## Al4Ga3P6N (R3m)
AK13 results
mh* (harmonic average over directions): 0.447 m₀

## Sr4SeTe3 (Cmmm)
MVS results
mh* (harmonic average over directions): 0.442 m₀

## TiIn2CoO6 (R3), +0.75% biaxial strain in the (0001) plane
GGA-PBEsol results
remark: doubtful: the gap is so narrow that the bands may be inverted
mh* (harmonic average over directions): 4.483 m₀

## ZnCu2GeS4 (Ama2)
PBEsol+D3 results
remark: doubtful: the gap is so narrow that the bands may be inverted
mh* (harmonic average over directions): 0.236 m₀

## InGa5P2As4 (Pm), +2.4% biaxial strain in the (001) plane, other dimensions held
r²SCAN results
mh* (harmonic average over directions): 0.120 m₀
strain energy: 14.21 meV atom⁻¹
avg. in-plane stress (+ = tension): 3.934 GPa

## LaRbSe2 (R-3m), on the lattice of RbLaS2
WC results
mh* (harmonic average over directions): 0.564 m₀

## NbKO3 (P4mm), +1.8% shear strain between [110] and [001]
GGA-PBEsol results
remark: doubtful
mh* (harmonic average over directions): 1.474 m₀

## Mn2MgCl6 (C2/m)
LDA results
remark: not the ground state; doubtful
mh* (harmonic average over directions): 2.756 m₀

## Cd5MgS5Se (P3m1)
r²SCAN results
mh* (harmonic average over directions): 0.462 m₀

## BaCO3 (Pmmn)
LAK results
mh* (harmonic average over directions): 2.208 m₀

## ZnO (P3m1)
r²SCAN results
mh* (harmonic average over directions): 0.575 m₀
median energy of optical excitations: 8.003 eV
measured: ZnO (P63mc): hole mass = 0.59 m_e (overall value)

## InYCl6 (C2/c)
LDA results
remark: doubtful
mh* (harmonic average over directions): 1.951 m₀

## CdBaH4F8 (F222)
HSE results
remark: doubtful
mh* (harmonic average over directions): 4.857 m₀

## SnPtS4 (P2/m)
optB88-vdW results
mh* (harmonic average over directions): 0.437 m₀

## Al5In2P3As4 (R3m)
r²SCAN results
mh* (harmonic average over directions): 0.285 m₀

## C6H6INO (P21), at 1 GPa
r2SCAN+rVV10+SOC results
mh* (harmonic average over directions): 1.548 m₀

## C10H12N2 (P2_1/c), at 1.5 GPa
PBEsol+D3(BJ) results
mh* (harmonic average over directions): 1.624 m₀

## SnCr2MnO6 (R3)
GGA-PBEsol results
remark: doubtful
mh* (harmonic average over directions): 2.903 m₀

## Zn4CdMg2O7 (R3m), -4.5% uniaxial strain along [0001], other dimensions held
r²SCAN results
mh* (harmonic average over directions): 0.764 m₀
strain energy: 19.40 meV atom⁻¹
uniaxial normal stress (compression negative): -10.97 GPa

## Mg2SiO4 (P-3m1), -2.4% biaxial strain in the (0001) plane, other dimensions held
MS2 results
mh* (harmonic average over directions): 3.372 m₀
strain energy: 11.27 meV atom⁻¹
avg. in-plane stress (+ = tension): -7.414 GPa

## Pb3ZnS4 (R-3m)
BEEF-vdW results
mh* (harmonic average over directions): 0.208 m₀

## tungsten bronze Nb5LaK2O15, -2.4% biaxial strain in the (001) plane
BEEF-vdW results
remark: doubtful
mh* (harmonic average over directions): 2.479 m₀

## Mg2ZrPbO6 (R3)
WC results
remark: doubtful
mh* (harmonic average over directions): 2.141 m₀

## Pb4Te2SSe (Cm)
r²SCAN results
remark: doubtful: it relaxed to a cell whose proportions differ from the given one's by over 8%
mh* (harmonic average over directions): 0.290 m₀

## brannerite-type V2ZnO6, -2% uniaxial strain along [001]
GGA-PBEsol results
mh* (harmonic average over directions): 1.220 m₀

## GaBr2 (Cm), on the lattice of GaI2
r²SCAN results
mh* (harmonic average over directions): 2.004 m₀

## BiCuBaS3 (P2_1/m)
r²SCAN results
remark: doubtful
mh* (harmonic average over directions): 1.631 m₀

## SrBa3O4 (Amm2)
r²SCAN results
mh* (harmonic average over directions): 2.077 m₀

## Ga2InSe3 (C2/m)
rev-vdW-DF2 results
mh* (harmonic average over directions): 0.833 m₀

## C30H20 (P-1), at 2 GPa
r2SCAN+D4 results
remark: doubtful: the cell isn't fully relaxed
mh* (harmonic average over directions): 5.593 m₀

## Zr2TiSSe5 (P3m1)
SCAN+rVV10 results
remark: doubtful: the gap is so narrow that the bands may be inverted
mh* (harmonic average over directions): 0.187 m₀

## AgZnGaS3 (Cm), -2% biaxial strain in the (001) plane
LDA results
mh* (harmonic average over directions): 1.004 m₀